Within HSE06 on r²SCAN geometries, an O atom (bonded to 4 Ga; 3.50 Å from the defect) at an O vacancy (charge +2; the missing O was bonded to 3 Ga; nearest metals Ga at 2.2 Å, Ga at 2.3 Å, Ga at 2.7 Å, Ga at 3.3 Å and Ga at 3.8 Å) in Ga2O3 (amorphous) (remark: such values missed their lab check; a learned potential made the glass) is found to have a C_Q(¹⁷O) of 2.97 MHz. Within PBE0-D3(BJ)//ωB97X-D3(BJ), the gas-phase dissociative electron attachment e⁻ + TeOF4 → TeF4⁻ + O (remark: not checked against measurements) is found to have a 0 K thermochemical limit for the reaction of -0.50 eV. the (110) tantalum trialuminide surface [I4/mmm] (outer planes as cut: AlTa/Al2/AlTa/Al2 at depths of 0.0/1.4/2.7/4.1 Å, axes: 3.8 × 3.8 × 8.6 Å) was studied in rev-vdW-DF2 (remark: not checked against measurements), where its work function φ equals 4.49 eV. In the lab, Al3Ta (phase not stated) shows a work function of 3 eV (1500 K, approximate). MoO2Cl2 adsorbate on the clean (111) surface of palladium (coverage 0.95 per nm², reacted: split into MoO2Cl (on Pd) and Cl (on Pd), 1 Mo-Cl bond opened) was studied in rev-vdW-DF2 (remark: the same calculation in r2SCAN+rVV10 missed its lab check; other products may be lower), where its reactive chemisorption energy, gas-phase reference (negative = exothermic) equals -1.82 eV. the reaction NH3* + O* → NH2* + OH* on Si-terminated tetragonal MoSi2(112) was studied in harmonic transition-state theory on RPBE//rev-vdW-DF2 (remark: the surface itself rearranges; the barrier may be too low, as DFT didn't follow the whole path), where its log10 of the reverse reaction rate per site in s⁻¹ at unit coverages and 300 °C equals 2.8. Within r²SCAN, an In atom (bonded to 6 O; 3.76 Å from the defect) at interstitial H (charge -1; as H on metal; nearest metals In at 1.8 Å, In at 2.2 Å, Ga at 2.3 Å, In at 2.6 Å and Ga at 3.5 Å) in In-Ga-O in the amorphous phase (In:Ga at. ratio 2:1) (remark: such values missed their lab check, which had only other elements; a learned potential made the glass; usually not the lowest form at this charge) is found to have a ¹¹⁵In quadrupolar coupling constant C_Q of 279 MHz and an EFG asymmetry parameter η of 0.41. The reaction Al(NMe2)2* + F* + Ga(NMe2)3(g) → Al(NMe2)3* + GaF(NMe2)2(g) at a top Al atom (originally bonded to 3 O and 3 F) on fluorinated α-Al2O3(0001), with 15.3 F per nm² (1.37 nm² cell) was studied in r²SCAN+rVV10 (remark: not checked against measurements; a state may be metastable; the last uptake includes an O atom's return to its site), where its ΔE_uptake of the ligand equals 1.47 eV. Within HSE06 on r²SCAN geometries, an In atom (bonded to 5 O at 2.08 to 2.17 Å) in a-In–Ga–Zn–O with cation ratio In:Ga:Zn = 2:1:2 (defect-free, quenched sample 2) (remark: such values missed their lab check, which had only other elements; a learned potential made the glass) is found to have a ¹¹⁵In quadrupolar coupling constant C_Q of 196 MHz. Within RPBE//r²SCAN+rVV10, the reaction ZnBr2* → Zn vacancy + ZnBr2(g) at a top Zn atom (originally bonded to 5 F) on ZnF2 (110) (1.65 nm² cell) (remark: not checked against measurements) is found to have a ΔE_des of the etch product of 0.43 eV. hydrolytic cleavage of the germanium–oxygen bond of the GeO2 model compound Ge(OH)3-OGeH3 by H2O in an aqueous medium (3 further explicit waters, in pure water, associative path) was studied in B3LYP-D4/C-PCM (remark: this method missed its lab check), where its G(top) − G(bottom) at 25 °C for the two points that set the ωB97M-V barrier equals 60.1 kJ/mol. the triply charged cation [Ru(NH2OH)(H2O)5]³⁺ in water (octahedral, doublet, ligand bound by 1 amine N, protonated at O on N; ligand, in any protonation state: hydroxylamine) was studied in B3LYP-D4/C-PCM with no outer waters, where its highest harmonic vibrational frequency equals 3786 cm⁻¹. layered hexagonal (held flat) Zn0.67Mg0.33O with Sr on 8.33% of the cation sites (stress-free, one quasi-random Zn28Mg16Sr4O48 cell) was studied in r²SCAN+rVV10, where its effective number of nearest neighbors of O equals 4.4 and its mean bond distance of O to its bonded neighbours equals 2.052 Å. Within LAK + Boltzmann transport with a constant mean free path, Ru7Sc4Ge6 [Im-3m] (r2SCAN structure) (remark: the same calculation in r2SCAN missed its lab check; the mean Hall coefficient's sign depends on the scattering that is assumed) is found to have a weak-field ordinary Hall coefficient at 295 K of 1.29 ×10⁻¹⁰ m³/C. Within RPBE//rev-vdW-DF2, the reaction Rh(cod)Cp(g) + 1/2 CH3CH(CH3)OH(g) → Rh(s) + cod(g) + CpH(g) + 1/2 CH3C(CH3)O(g) (cod: 1,5-cyclooctadiene) (remark: this method missed its lab check, putting depositions too far uphill) is found to have an electronic reaction energy ΔE_r of 0.25 eV, a free energy of reaction, ΔG_r, at 200 °C and a partial pressure of 1 bar for each gas of -0.77 eV, a free energy of reaction, ΔG_r, at 300 °C and a partial pressure of 1 bar for each gas of -0.97 eV and a free energy of reaction, ΔG_r, at 400 °C and a partial pressure of 1 bar for each gas of -1.17 eV. Within one-shot HSE06 on r²SCAN+rVV10 orbitals and geometries, a free-standing (110) film of 8 cation layers cut from monoclinic (P21/c) HfO2 (with 1 NH3 taken up on each face per 38 Å² cell) (remark: not checked against measurements) is found to have a surface energy per unit area (mean of both faces, relative to the crystal and free NH3 at 0 K) of 0.94 J m⁻², an energy measured from the monoclinic (P21/c) bulk and a reservoir of free NH3 at 0 K of 279.0 meV per cation and an integral adsorption energy per NH3, starting from the uncovered film (negative for exothermic uptake) of -1.351 eV. Within optB88-vdW//r²SCAN+rVV10, the reaction [CH3O3S]* + Hf(NMe2)4 → NMe2* + [CH3O3S]Hf(NMe2)3 (Hf(NMe2)4 = tetrakis(dimethylamido)hafnium) at a full inhibitor layer of methanesulfonic acid (bound by MeSO3H + OH* → CH3SO3* + H2O; 3.4 per nm²) on amorphous SiO2 with 4.1 OH per nm² (1.45 nm² cell) (remark: not checked against measurements; one patch of a glass that a learned potential made; the slab has a lower form) is found to have a ΔE, separated reactants → adsorbed products of -1.78 eV. 5-atom Fe cluster on the Ru(0001) surface (unreacted with the surface) was studied in RPBE (remark: the same calculation in r2SCAN+rVV10 missed its lab check; its magnetic state differs between methods), where its energy of the heaped or upright form less the flat-lying form equals 1.02 eV. Within rev-vdW-DF2, CH3CH(CH3)N_ads → CH3C(CH3)N_ads + H_ads on silicon-terminated CoSi2(111) (remark: not checked against measurements) is found to have a reaction energy at infinite separation of the adsorbed species of -0.53 eV. Within LAK with a full core hole on r²SCAN geometries, an O atom (neighbours Zn at 1.91 Å (which has 4 O), Zn at 2.06 Å (5 O), In at 2.15 Å (5 O), In at 2.35 Å (6 O); 1.79 Å from the defect) at an O vacancy (charge +2; the missing O was bonded to 1 In, 1 Ga and 1 Zn; nearest metals In at 2.1 Å, Ga at 2.3 Å, Zn at 2.4 Å, In at 3.0 Å and In at 3.4 Å) in InGaZnO4 (amorphous) (1 eV broadening, energy scale calibrated to ZnO's measured peak) (remark: not checked against measurements; a learned potential made the glass) is found to have an O K-edge XANES peak height (absolute cross section, peak 1 of 3) of 0.95 Mb, a cross section at the 2nd of 3 maxima in the O K-edge NEXAFS of 0.78 Mb and an O K-edge absorption cross section at the 3rd of 3 peaks of 0.47 Mb. Within TASK, an O vacancy near the interface of amorphous ZrO2 on amorphous Al2O3 (5.6 Å into the amorphous ZrO2 from interface 2, at a site bonded to 3 Zr) (remark: one site in one model; shallow levels aren't counted; a nearby site is lower; a lower state of another sort isn't counted; the defect moves or rebonds away from this site; includes a wider rearrangement of the stack; a lower structure may be missing) is found to have a preferred charge state for a Fermi level at the valence band top of amorphous ZrO2 of 2 e and a stable charge state with the Fermi level at the conduction band minimum of a-ZrO2 of 0.00 e. Within r²SCAN+rVV10//rev-vdW-DF2, the reaction CH3C(C)NC(CH3)NC(CH2)CH2* → CH3C(N)NC(CH2)CH2* + CH3CC* on Cu(111) (remark: the same calculation in rev-vdW-DF2 missed its lab check) is found to have an activation energy from the adsorbed reactant of 0.93 eV. Within PBEsol + Boltzmann transport with electron-phonon scattering, L12 scandium trialuminide (remark: the same calculation in r2SCAN missed its lab check on Hall coefficients for a constant mean free path) is found to have a weak-field ordinary Hall coefficient at 295 K of -2.01 ×10⁻¹⁰ m³/C and a 295 K carrier Hall mobility (phonon scattering only) of 32 cm² V⁻¹ s⁻¹. The etch step *WBr + *Br → WBr2(g) (the W is an adatom, and takes Br from the terrace) on Br-covered W(110) (3.5 Br atoms per nm² on the terrace) (1.13 nm² cell) was studied in RPBE//r²SCAN+rVV10 (remark: not checked against measurements; a higher saddle may lie on the way; the open-shell product is less sure), where its overall energy barrier, desorption included (largest energy rise from any state to any later state) equals 5.52 eV. Within ωB97M-V/SMD//B3LYP-D4, the aqueous cleavage of the Si-O bond of Si(OH)2-O in the ring Si(OH)2O(SiH2O)2 (a cluster model of strained SiO2) by F⁻ (3 further explicit waters, etchant at 1 mol/L, associative path) (remark: this method missed its lab check; the change with temperature is unreliable) is found to have a Gibbs free energy barrier at 80 °C (largest rise from the reactants or any preceding minimum) of 55.6 kJ/mol and a lg(k/s⁻¹) per bond from Eyring theory at 80 °C and c(etchant) = 1 mol/L of 4.7. the Si–F bond-breaking reaction in the aqueous acid hydrolysis of Si(OH)3-F by H3O⁺ (3 further explicit waters, etchant at 1 mol/L, associative path) was studied in ωB97M-V/SMD//B3LYP-D4 (remark: this method missed its lab check; the change with temperature is unreliable; probably too high, as the hydronium must stay beside the bond), where its Gibbs free energy barrier at 80 °C (largest rise from the reactants or any preceding minimum) equals 108.7 kJ/mol, its lg(k/s⁻¹) per bond from Eyring theory at 80 °C and c(etchant) = 1 mol/L equals -3.2, its Gibbs free energy barrier at 160 °C (largest rise from the reactants or any preceding minimum) equals 124.4 kJ/mol and its lg(k/s⁻¹) per bond from Eyring theory at 160 °C and c(etchant) = 1 mol/L equals -2.0. The ligand transfer F* + BBr3 → Br* + BFBr2, which hands Br to a top Al atom (originally bonded to 5 F) on α-AlF3(01-12) at its fivefold site (1.92 nm² cell) was studied in r²SCAN+rVV10 (remark: not checked against measurements; the ligand ends on another atom), where its ΔE (separated reactants → separated products) equals -0.31 eV and its energy of the desorbed gaseous product relative to its adsorbed state equals 1.04 eV. Within r²SCAN+rVV10, polar orthorhombic (Pca21) ZrO2 with Sn on 6.25% of the cation sites and uncompensated vacancies on 1.56% of the O sites (stress-free, one quasi-random Zr30Sn2O63 cell) (remark: not checked against measurements) is found to have a lattice parameter a of 5.284 Å, a unit-cell parameter b of 5.051 Å and a c lattice parameter of 5.093 Å. PF2 on the Ni/Si-terminated NiSi(010) surface (b < a < c setting) was studied in rev-vdW-DF2 (remark: this method missed its lab check), where its E_f [HF(g)/PH3(g)/H2(g) reference] equals -1.94 eV. the first transition state for cleavage of the Ge–Si bond in the SiGe cluster model GeH(SiH3)F-SiH3 by OH⁻ in aqueous solution (3 further explicit waters, etchant at 1 mol/L, associative path; at this point: Ge-O forms and 2 H transfers) was studied in ωB97M-V/SMD//B3LYP-D4, where its Wiberg index of the scissile Ge–Si bond to the leaving group equals 0.97, its net atomic charge of the germanium centre from intrinsic atomic orbitals equals 0.53 e, its net atomic charge of the leaving Si from IAO population analysis equals 0.42 e and its WBI of the forming Ge–O bond equals 0.17. Within harmonic transition-state theory on RPBE//rev-vdW-DF2, AlH(CH3)Br_ads → AlH(CH3)_ads + Br_ads on aluminum-terminated Al3Ti(110) is found to have a log10 of the forward rate coefficient in s⁻¹ at 200 °C of 11.4, a log10 of the forward rate coefficient in s⁻¹ at 300 °C of 11.6, a log10 of the forward rate coefficient in s⁻¹ at 400 °C of 11.8, a log10 of the reverse reaction rate per site in s⁻¹ at unit coverages and 300 °C of 12.0 and a common logarithm of the reaction probability per molecule striking the surface from the gas at 300 °C of 0.0. rock-salt ScP [Fm-3m] was studied in rev-vdW-DF2 (remark: not checked against measurements), where its heat of formation at 298 K from solid scandium and black phosphorus, with harmonic phonons equals -1.581 eV per atom. the reaction dmbd* → CH3C(CH2)C(CH2)CH2* + H* on Ru/Si-terminated CsCl-type RuSi(110) (dmbd: 2,3-dimethylbutadiene) was studied in harmonic transition-state theory on r²SCAN+rVV10//rev-vdW-DF2 (remark: the same calculation in rev-vdW-DF2 missed its lab check on barriers), where its log10 of the forward rate coefficient in s⁻¹ at 200 °C equals 4.7, its log10 of the forward rate coefficient in s⁻¹ at 300 °C equals 6.2, its log10 of the forward rate coefficient in s⁻¹ at 400 °C equals 7.3, its log10 of the reverse reaction rate per site in s⁻¹ at unit coverages and 300 °C equals 10.7 and its common logarithm of the reaction probability per molecule striking the surface from the gas at 300 °C equals 0.0.